Simulation summary

the gas-phase reaction Al(CH3CH(CH2)CH3)2F → AlF + CH3CH(CH3)CH2CH2CH(CH3)CH3 | r2SCAN-D4//PBE0-D3(BJ) (remark: not checked against measurements) | reaction enthalpy at 298 K 102.2 kJ/mol
(-111)-oriented monoclinic HfO2 after surface hydroxylation (2.3 × 10¹⁴ terminal and 2.3 × 10¹⁴ bridging OH groups/cm²), surface O atom (bonded to 3 Hf, and to Mo of the adsorbate; 1.1 Å below the adsorbate-free surface's top heavy atom) beside the adsorbed product of the step O-H* + MoF6 → O-MoF5* + HF, at a coverage of 0.76/nm² | r2SCAN on r2SCAN+rVV10 geometries (remark: the product may have lower forms) | Bader charge of O (ground state) -1.23 e | Bader charge of O (with the core hole, counting its charge) -0.79 e
2L-SnS2 (antiparallel, AbC AcB → AbC BaC sliding), stacking listed bottom to top, anions in uppercase | r2SCAN+rVV10 | lattice constant (fixed at the lone layer's) 3.655 Å
SiO2(101) (α-cristobalite, single SiOH: 4.9 nm⁻²), C atom (in C6H17HfN2O; bonded to 2 H, N and C; one of 2 alike) of the adsorbed product of the step O-Hf(NEtMe)3* + H2O → O-Hf(NEtMe)2(OH)* + HNEtMe (earlier: Hf(NEtMe)4 binds at O-H and loses NEtMe as HNEtMe), at a coverage of 0.61/nm² | r2SCAN on r2SCAN+rVV10 geometries (remark: the product may have lower forms) | Bader charge of C (ground state) 0.38 e | Bader charge of C (with the core hole, counting its charge) -0.72 e | adsorbate's gain of Bader electrons with the core hole (which overstates the charge transfer) 0.07 | range of the initial-state C 1s shifts over the like atoms (highest less lowest) 0.12 eV
zinc-blende InAs (F-43m), Na on In's site | HSE06 (remark: this charge state isn't settled) | distance from the Na atom to its nearest neighbour, As (charge 0) 2.79 Å | displacement of the Na atom from the lattice site (charge 0) 0.65 Å | distance from the Na atom to its nearest neighbour, As (charge -1) 2.69 Å | displacement of the Na atom from the lattice site (charge -1) 0.54 Å
amorphous InGaZnO4 (cooled at 270 K/ps), In atom (bonded to 5 O; 3.46 Å from the defect) at interstitial H (charge +1; as a hydroxyl; nearest metals Zn at 2.6 Å, Zn at 2.6 Å, Zn at 2.7 Å, In at 2.9 Å and Ga at 3.1 Å) | r2SCAN (remark: not checked against measurements; a learned potential made the glass; without the cell's charged background, about 0.2 eV higher per unit of positive charge; with the core hole its sign may differ) | initial-state In 1s binding-energy shift (relative to its element's mean in the defect-free film) 0.58 eV | initial-state In 1s binding-energy shift (relative to the same atom without the defect) 0.01 eV
oxygen vacancy in TiN(001)/m-HfO2(010)/TiN(001) stack with 3.7 extra O atoms per nm², in monoclinic HfO2, 4.7 Å from the outermost electrode layer at interface 2, site with 3 Hf nearest neighbours, areal density 9.4×10¹³ cm⁻² | LAK (remark: one site in one model; only metastable here) | charge state at the electrode's Fermi level 1 e | number of Bader electrons that the electrode gains from the defect 0.55
the reaction Mo(C6H6)* → Mo(cyclo[CCHCHCHCHCH])* + H* on Mo/N-terminated β-Mo2N(001) | optB88-vdW//rev-vdW-DF2 (remark: the same calculation in rev-vdW-DF2 missed its lab check) | activation barrier from the adsorbed reactant 0.82 eV
dissociation of adsorbed TiHI3 into TiI3* and H* on Al-terminated Al3Ti(110) | harmonic transition-state theory on RPBE//rev-vdW-DF2 (remark: the saddle has no imaginary mode on a rigid slab) | log10 of the forward rate constant in s⁻¹ (200 °C) 7.1 | log10 of the forward rate constant in s⁻¹ (300 °C) 8.1 | log10 of the forward rate constant in s⁻¹ (400 °C) 8.9 | log10 of the backward rate constant in s⁻¹ (300 °C, per site at unit coverages) 10.2
silicon-I, hydrogen at an interstitial site, charge -1, defect conc. 1E20 cm-3, w/o free-carrier scattering | PBEsol (partly with r2SCAN force constants) + T-matrix and Boltzmann transport (remark: the same calculation in r2SCAN missed its lab check on dopants that give free carriers; from a small supercell, whose images affect the defect strongly) | lattice thermal conductivity at 300 K (free paths limited by boundaries to 20 nm) 13.0 W/(m K) | lattice thermal conductivity at 300 K (free paths limited by boundaries to 100 nm) 26.5 W/(m K) | lattice thermal conductivity at 300 K (free paths limited by boundaries to 1000 nm) 49.2 W/(m K)
gas-phase reaction ZnH(OtBu) → ZnH + OtBu | ωB97M-V//PBE0-D3(BJ) (remark: not checked against measurements; unsure, as CCSD(T) disagrees) | bond dissociation enthalpy at 298 K 371.3 kJ/mol | Gibbs energy of reaction at 298 K and 1 bar 326 kJ/mol | Gibbs energy of reaction at 500 K and 1 bar 294 kJ/mol | Gibbs energy of reaction at 700 K and 1 bar 261 kJ/mol
alpha-germanium selenide, substitutional oxygen impurity at the selenium site | DD-RSH-CAM | distance from the O atom to its nearest neighbour, Ge (charge 0) 1.95 Å | displacement of the O atom from the lattice site (charge 0) 0.64 Å | distance from the O atom to its nearest neighbour, Ge (charge -2) 1.79 Å | displacement of the O atom from the lattice site (charge -2) 0.91 Å